DFT results

Ti3ScN4 (Pm-3m, no. 221) by DFT-LDA -> density of states within about 0.2 eV of the Fermi level 0.393 states/eV per atom
Ga3InAs2Sb2 (P3m1, no. 156) by DFT (PBE) -> lowest optical phonon at the zone centre (negative if imaginary) 30.71 cm⁻¹
TaPb2BiO6 (C2/m, no. 12) by r2SCAN meta-GGA -> density 9.921 g/cm³, mean distance to the nearest neighbour 2.133 Å, lattice constant a 10.12 Å, lattice constant b 5.892 Å, lattice constant c 6.127 Å, β of the conventional cell 124.4 °
Mo2W5 (Fmmm, no. 69) by EAM (force field) (remark: without LO-TO splitting) -> top optical phonon 268 cm⁻¹
hafnium germanate (I-4m2, no. 119), pressurized to 6 GPa by GW (G0W0@PBE) -> theoretical band gap 5.09 eV
HfSi (Cmmm), on the lattice of TiSi by DFT-LDA -> mean distance to the nearest neighbour 2.600 Å, mean distance from the Hf site to its 12 nearest neighbours 2.699 Å
SnZrHfSe6 (P3m1, no. 156), ε_biax = +1% in the (0001) plane by PET-OMat-S+D3(BJ) (machine-learned potential) -> energy relative to the unstrained cell 2.128 meV/atom, mean in-plane stress, positive in tension 1.345 GPa
cinnabar mercury telluride (P3121, no. 152) by PET-MAD-S 1.6 (machine-learned potential) -> lowest optical phonon at the zone centre (negative if imaginary) 21.80 cm⁻¹
Al2AsSb (P-4m2, no. 115), uniaxially strained by -1% along [100] by SevenNet-l3i5 (machine-learned potential) -> volume 27.1 Å³ per atom
Sn4ZnMgO10 (Amm2, no. 38) by DFT-LDA (remark: doubtful) -> hole mass (harmonic mean over directions) 1.557 m_e
YSc3AlN5 (Imm2), +1.2% biaxial strain in the (010) plane by r2SCAN meta-GGA -> lattice constant a 3.201 Å, lattice constant b 4.556 Å, lattice constant c 16.08 Å, density 4.542 g/cm³, mean distance to the nearest neighbour 2.211 Å, shortest distance from Y to its first shell of neighbours 2.279 Å
InBNAs (P-6m2) by DFT-LDA -> volume 17.8 Å³ per atom
Sr2ScNbO6 (P4/mmm) by DFT (PBEsol) (remark: without LO-TO splitting) -> top optical phonon 784 cm⁻¹
Mn2PCl (P3m1, no. 156), NSP calculation by PW91 -> density of states within about 0.2 eV of the Fermi level 0.973 states/eV per atom, mean Fermi velocity 1.853 10⁵ m/s
bcc iron (Im-3m, no. 229) by LAK -> net moment 2.75 μB per atom [experimental value: saturation moment per atom = 2.2 μB (bulk)]
Zn3CdSe4 (Pmm2, no. 25), ε_biax = +3.6% in the (100) plane by Stillinger-Weber (force field) -> energy relative to the unstrained cell 21.92 meV/atom, mean in-plane stress, positive in tension 3.934 GPa